## monoclinic Sr6MnNb2O12 (#12)
PBE+U results
formation energy from the elements: -3.1 eV per atom

## monoclinic SnSiO4 (#7)
MACE-MPA-0 (machine-learned potential) results
formation energy from the elements: -2.2 eV per atom

## PbSi3C2Ge2 (Pm)
DFT-PBE results
formation energy from the elements: 0.3 eV per atom

## trigonal InGa4AlP6 (#156)
SevenNet-l3i5 (machine-learned potential) results
formation energy from the elements: -0.4 eV per atom

## monoclinic In5P2AsBi2 (#8)
DFT-r2SCAN results
formation energy from the elements: -0.2 eV per atom

## hexagonal TaNbC2 (#187)
PET-MAD-S 1.6 (machine-learned potential) results
formation energy from the elements: -0.3 eV per atom

## Ga3V3P8 (P-6)
RPBE results
remark: doubtful: it includes the strain energy of another functional's geometry
formation energy from the elements: 0.0 eV per atom

## trigonal InGa2N3 (#156)
DFT-PBEsol results
formation energy from the elements: -0.4 eV per atom

## RuIrNi (I4mm)
DFT-PBE results
remark: doubtful: it includes the strain energy of another functional's geometry
formation energy from the elements: 0.1 eV per atom

## tetragonal SnGeTe2 (#123)
DFT (LDA) results
formation energy from the elements: -0.2 eV per atom

## rhombohedral magnesium hafnate (MgHfO3) (#148)
DFT-r2SCAN results
remark: doubtful: it includes the strain energy of another functional's geometry
formation energy from the elements: -3.5 eV per atom

## tetragonal Na2CdSnSe4 (#121)
DFT-PBEsol results
formation energy from the elements: -0.7 eV per atom

## tetragonal TiVO4 (#119), started as F222
DFT-PBE results
formation energy from the elements: -2.7 eV per atom

## Li2CdSiSe4 (I-4)
PET-MAD-S 1.6 (machine-learned potential) results
formation energy from the elements: -1.0 eV per atom

## tetragonal HfZrNi6B (#99)
vdW-DF-cx results
remark: doubtful: it includes the strain energy of another functional's geometry
formation energy from the elements: -0.5 eV per atom

## tetragonal BaPbZr2O6 (#123)
DFT-PBEsol results
remark: doubtful
formation energy from the elements: -2.9 eV per atom

## In5B2P4As3 (R3m)
AM05 results
remark: doubtful: it includes the strain energy of another functional's geometry
formation energy from the elements: 0.2 eV per atom

## cubic RuFe (#221)
DFT-PBEsol results
formation energy from the elements: 0.2 eV per atom

## rhombohedral CuPbSTe (#160)
PET-OMat-S (machine-learned potential) results
remark: doubtful: it includes the strain energy of another functional's geometry
formation energy from the elements: -0.1 eV per atom

## tetragonal CaLaNi2O5 (#123)
PBE+U results
formation energy from the elements: -2.2 eV per atom

## beta-quartz germanium(IV) oxide (#180)
TPSS results
remark: doubtful: it includes the strain energy of another functional's geometry
formation energy from the elements: -1.6 eV per atom
experiment: GeO2 (phase not stated): formation enthalpy = -580 kJ/mol, or -2 eV/atom (298 K)

## orthorhombic Sc2AlN3 (#71)
DFT (LDA) results
remark: doubtful: it includes the strain energy of another functional's geometry
formation energy from the elements: -2.0 eV per atom

## K2Cr2MnO7 (P21)
PBE+U results
formation energy from the elements: -2.0 eV per atom

## tetragonal ErNi4As2 (#136)
DFT-PBE results
formation energy from the elements: -0.6 eV per atom

## hexagonal Zr2TiN (#194)
DFT-r2SCAN results
remark: doubtful: it includes the strain energy of another functional's geometry
formation energy from the elements: -0.9 eV per atom

## Au4InAgSn6 (P3m1)
rSCAN results
remark: doubtful: it includes the strain energy of another functional's geometry
formation energy from the elements: 0.0 eV per atom

## CuSnO2 (P4mm)
DFT (LDA) results
remark: doubtful: it relaxed to a cell whose proportions differ from the given one's by over 8%
formation energy from the elements: -1.0 eV per atom

## trigonal InGaAl4Sb6 (#156)
PET-OMat-S (machine-learned potential) results
formation energy from the elements: -0.1 eV per atom

## orthorhombic Y2ScAlN4 (#25)
PET-OMat-S (machine-learned potential) results
formation energy from the elements: -1.5 eV per atom

## tetragonal AgSe3 (#123)
PET-OMAD-S (machine-learned potential) results
formation energy from the elements: 0.1 eV per atom

## rhombohedral MoSTe (#160)
PET-OMAD-S (machine-learned potential) results
formation energy from the elements: -0.6 eV per atom

## orthorhombic Ta3AlC4 (#65)
MACE-MPA-0 (machine-learned potential) results
formation energy from the elements: -0.4 eV per atom